Simulation summary

Formula & Symmetry & System & Method & Remark & Result \\
\hline
TiRu$_{2}$Al$_{3}$ & P4/mmm, No. 123 & - & PET-OMat-S (machine-learned potential) & - & Hill shear modulus 76.15 GPa; Hill Young's modulus E$_{H}$ 194.1 GPa; elastic stiffness constant C$_{11}$ 245.6 GPa; elastic stiffness constant C$_{12}$ 106.3 GPa; elastic stiffness constant C$_{13}$ 111.2 GPa; elastic stiffness constant C$_{33}$ 165.4 GPa \\
CdSb2 & I4122 & -0.75% biaxial strain in the (110) plane & MACE-MPA-0 (machine-learned potential) & without LO-TO splitting & top zone-centre optical mode 152 cm-1 \\
RbNaS & P4/nmm & +1% uniaxial strain along [001] & DFT-PBEsol & without LO-TO splitting & top zone-centre optical mode 221 cm-1 \\
TiSiC$_{2}$ & P6$_{3}$mc, No. 186 & - & DFT-PBEsol & - & E$_{f}$ -0.10 eV atom⁻¹ \\
Ta$_{4}$Pd & I4/mmm, No. 139 & - & DFT-PBEsol & without LO-TO splitting & top zone-centre optical mode 183 cm-1 \\
ordered AlP$_{0.5}$As$_{0.5}$ & P-4m2, No. 115 & uniaxial strain ∥ [001]: -2.4% & DFT (r2SCAN) & - & mean lateral strain ε$_{lat}$ 0.805 % \\
Sr$_{2}$BN$_{2}$Br & R-3m, No. 166 & - & DFT (r2SCAN) & without LO-TO splitting & top zone-centre optical mode 1752 cm-1 \\
RbAgCaH$_{4}$ & I4mm, No. 107 & - & PET-MAD-S 1.6 (machine-learned potential) & - & lowest q = 0 optical phonon frequency ν$_{opt}$ (minus sign if imaginary) -527.8 cm-1 \\